Calculated properties

We ran r2SCAN+rVV10 on the reaction 1/2 Cl2(g) → Cl(surface) on germanium (111) surface, fully chlorine-terminated with one Cl per top Ge atom, after adsorbing 9.6 Cl per nm² (periodic surface cell, 1.25 nm² in area) (remark: this method missed its lab check on metals; a rebuilt layer, which a real surface needn't reach) and found that its mean reaction energy between zero coverage and this coverage is -1.19 eV and its mean reaction energy between 6.4 nm⁻² and this coverage is -1.40 eV.
We ran LAK on r2SCAN geometries on Zn2SnO4 (P4122) with Ga on 6.25% of the Zn sites (1.5×10²¹ cm⁻³) (periodic array of neutral dopants, site beside 6 O, at the undoped r2SCAN lattice, site symmetry 2, no spin-orbit coupling) (remark: not checked against measurements; another form is close in energy, and other methods may prefer it) and found that its energy of the lowest VBM-derived level in the doped crystal relative to the undoped VBM is -0.384 eV, its share of the valence-band-edge spectral weight in the lowest split level is 14 %, its dopant-induced energy shift of the second-lowest-lying state split from the valence-band edge is -0.054 eV, its spectral weight w of the second-lowest-lying state split from the VB edge is 46 %, its change on doping of the energy of the third-lowest level split off the valence band edge is 0.024 eV and its percentage spectral weight of the third-lowest split VBM level is 30 %.
We ran LC-ωPBE-D3(BJ)/SMD//B3LYP-D4 on HF-mediated Ge–Si bond scission in the SiGe model cluster GeH2(SiH3)-SiH3 in water (no added explicit waters, c(etchant) = 1 mol dm⁻³, adduct-free direct pathway) (remark: this method missed its lab check) and found that its free energy of the pre-reaction complex with respect to the isolated reactants at 25 °C is 23.2 kJ/mol, its Gibbs free energy of the transition state (Ge–F formation, Ge–Si cleavage and H transfer) relative to the separated reactants at 25 °C is 200.2 kJ/mol and its Gibbs free energy of the product complex relative to the separated reactants at 25 °C is -2.8 kJ/mol.
When a Ta atom (bonded to 5 F, and to O of the surface) of intact adsorbed TaF5 on silicon (100) surface (2×1) whose dimers each carry one hydrogen atom and one OH group, with all the groups on the same side of the row (coverage = 0.85/nm2) is calculated with HSE06 ΔSCF on r2SCAN+rVV10 geometries (remark: not checked against measurements; the surface is metastable, as it has a lower form; less sure, as electrons probably drifted into a level that the hole pulls down; less sure for a transition metal in a compound), the Ta 4f7/2 XPS peak shift in binding energy, referenced to Ta with 5 bonded F neighbours in TaF5 vapour is -3.62 eV.